Gd17BiO27 [P3, #143] by r²SCAN → G 53 GPa, Young's modulus 140 GPa
MgAl2SiN4 [I-42m] by the study of doping limits (r2SCAN, against HSE06's band edges) → p-type doping limit above the VBM 1.95 eV, n-type doping limit below the conduction band minimum 0.01 eV